Simulation summary

Compound & Symmetry & Functional & Remark & Result \\
\hline
hexagonal In2Zn2O5 & P6_3/mmc & r²SCAN & - & elastic constant C11 236 GPa; elastic constant C12 162 GPa; elastic constant C13 93.8 GPa; elastic constant C33 227 GPa; elastic constant C44 45.5 GPa \\
monoclinic BiHSe2O6 & Cc & r2SCAN+rVV10 & - & elastic constant C44 11.3 GPa; elastic constant C55 30.9 GPa; elastic constant C66 13.1 GPa; elastic constant C15 12.4 GPa; elastic constant C25 -1.2 GPa; elastic constant C35 10.5 GPa \\
orthorhombic AlInSr2O5 & Cmc2_1 & r²SCAN & - & elastic constant C11 240 GPa; elastic constant C12 65.6 GPa; elastic constant C13 41.7 GPa; elastic constant C22 93.0 GPa; elastic constant C23 68.6 GPa; elastic constant C33 93.4 GPa \\
monoclinic MoZnF5 & C2/c & r2SCAN+U & elastically unstable & elastic constant C11 113 GPa; elastic constant C12 25.9 GPa; elastic constant C13 68.2 GPa; elastic constant C22 106 GPa; elastic constant C23 37.2 GPa; elastic constant C33 113 GPa \\
orthorhombic Gd3SbO7 & Cmcm & r²SCAN & - & elastic constant C11 249 GPa; elastic constant C12 100 GPa; elastic constant C13 107 GPa; elastic constant C22 287 GPa; elastic constant C23 119 GPa; elastic constant C33 302 GPa \\
orthorhombic Zn6Ni6Y & Immm & r²SCAN & - & elastic constant C11 230 GPa; elastic constant C12 91.1 GPa; elastic constant C13 95.2 GPa; elastic constant C22 273 GPa; elastic constant C23 72.5 GPa; elastic constant C33 254 GPa \\
chalcopyrite CdGeP2 & I-42d & r²SCAN & - & elastic constant C11 113 GPa; elastic constant C12 54.0 GPa; elastic constant C13 58.3 GPa; elastic constant C33 100 GPa; elastic constant C44 52.6 GPa; elastic constant C66 50.2 GPa \\
monoclinic Ga2RhSc8 & C2/m & r²SCAN & - & elastic constant C46 3.3 GPa \\